Computed values

Calculations on Na₆TlSb₄ [C2/c, no. 15] with r²SCAN+rVV10 yield an average Na Bader charge of 0.80 e, an average Tl Bader charge of -0.12 e and an average Sb Bader charge of -1.18 e.
Calculations on La₃AgSnSe₇ [P6₃, no. 173] with r²SCAN+rVV10 shifted to the HSE06 gap yield a computed absorption onset energy minus bandgap of 0.37 eV, a photon energy at which the direct absorption coefficient reaches 10 μm⁻¹ of 2.80 eV, an α at 589 nm (direct transitions only) of 0.00 per μm and an ideal PCE at 0.5 μm absorber thickness (direct transitions only) of 9.7 %.